With r²SCAN, we obtain for TiAu2Zn2 (Cmcm) a V_zz(Ti) of 1.00 ×10²¹ V/m², a Ti quadrupolar asymmetry parameter η_Q of 0.47, a magnitude of e²qQ/h at the Ti site of 5.98 MHz and a highest-frequency Ti NQR line of 1.25 MHz. With r²SCAN+U, we obtain for AgCoTeO6 (Cc) a V_zz(Ag) of -12.3 ×10²¹ V/m², an Ag quadrupolar asymmetry parameter η_Q of 0.18, a V_zz(Co) of -14.9 ×10²¹ V/m², a Co quadrupolar asymmetry parameter η_Q of 0.06, a magnitude of e²qQ/h at the Co site of 151 MHz and a highest-frequency Co NQR line of 32.4 MHz. With r²SCAN+rVV10, we obtain for La5Ge2P2 (Cmce) a V_zz(Ge) of 10.3 ×10²¹ V/m², a Ge quadrupolar asymmetry parameter η_Q of 0.20, a magnitude of e²qQ/h at the Ge site of 48.9 MHz, a highest-frequency Ge NQR line of 8.13 MHz, a V_zz(P) of -1.74 ×10²¹ V/m² and a P quadrupolar asymmetry parameter η_Q of 0.72. Calculations on Mn6FeSnN2 (P4/mmm) with r²SCAN yield a V_zz(Fe) of -2.23 ×10²¹ V/m², a Fe quadrupolar asymmetry parameter η_Q of 0.00, a V_zz(Sn) of 6.05 ×10²¹ V/m², a Sn quadrupolar asymmetry parameter η_Q of 0.00, a V_zz(N) of 0.06 ×10²¹ V/m² and a N quadrupolar asymmetry parameter η_Q of 0.00. With r²SCAN, we obtain for Zr2CoPt (Amm2) a V_zz(Co) of 5.28 ×10²¹ V/m², a Co quadrupolar asymmetry parameter η_Q of 0.55, a magnitude of e²qQ/h at the Co site of 53.6 MHz and a highest-frequency Co NQR line of 11.1 MHz. With r²SCAN+U, we obtain for AgCuScF6 (C2/c) a V_zz(Sc) of 2.50 ×10²¹ V/m², a Sc quadrupolar asymmetry parameter η_Q of 0.06, a magnitude of e²qQ/h at the Sc site of 13.3 MHz and a highest-frequency Sc NQR line of 2.85 MHz. With r²SCAN+rVV10, we obtain for Y2BiAs (P6_3/mmc) a V_zz(Y) of -1.87 ×10²¹ V/m², an Y quadrupolar asymmetry parameter η_Q of 0.00, a V_zz(Bi) of -3.45 ×10²¹ V/m², a Bi quadrupolar asymmetry parameter η_Q of 0.00, a magnitude of e²qQ/h at the Bi site of 35.2 MHz and a highest-frequency Bi NQR line of 5.87 MHz. Calculations on CaLaPt8Ga2 (P6/mmm) with r²SCAN yield a V_zz(Ca) of 0.52 ×10²¹ V/m², a Ca quadrupolar asymmetry parameter η_Q of 0.00, a magnitude of e²qQ/h at the Ca site of 0.518 MHz, a highest-frequency Ca NQR line of 0.111 MHz, a V_zz(La) of 12.2 ×10²¹ V/m² and a La quadrupolar asymmetry parameter η_Q of 0.00.